DFT results

With HSE06, we obtain for P42/nmc-phase Hf$_{0.25}$Zr$_{0.75}$O$_{2}$ whose cation sites are 12.5% Ga and whose O sites are 3.12% vacant, the vacancies compensating the dopant (0 GPa, Zr$_{21}$Hf$_{7}$Ga$_{4}$O$_{62}$ quasirandom supercell, single configuration) (remark: not checked against measurements; the tetragonal cell is distorted, and is tetragonal only on average) a theoretical band gap (counting any defect levels) of 5.44 eV.